First-principles data

r2SCAN+rVV10 run on Cs2Cr2USe6 (space group C2/m) finished: Cs 5p orbital occupancy per atom = 6.0, normalized first moment of the occupied Cs 5p projected density of states about the VBM = -9.42 eV, Cr 3d orbital occupancy per atom = 4.7, normalized first moment of the occupied Cr 3d projected density of states about the VBM = -2.38 eV, U 6d orbital occupancy per atom = 2.4, U 5f orbital occupancy per atom = 2.9
r2SCAN+rVV10 run on trigonal Li2HfBr6 (lithium hafnium bromide) (space group P-31m, No. 162) finished: E_hull = 0.0 meV atom⁻¹, atomization energy per atom = 3.76 eV per atom, mass per unit volume = 4.69 g/cm^3, ΔE_f with SOC = -1.670 eV per atom
r2SCAN run on tetragonal Ti-Ir-Au-Zn compound TiIrAuZn (space group P4mm, No. 99) finished: L* value = 78, a* (CIELAB colour) = 2, b* = 2, C* = 3
r2SCAN+rVV10 run on trigonal BaSrCu2Sb2 (barium strontium copper antimonide) (space group P-3m1, No. 164), Mössbauer signal from 121Sb nuclei finished: isomer shift (IS) at the Sb site relative to InSb = 1.83 mm/s, antimony nuclear quadrupole coupling e²Qq = 3.42 mm/s, EFG tensor eigenvalue V_zz for Sb = -7.80 ×10²¹ V/m², electric field gradient asymmetry η at the antimony nucleus = 0.00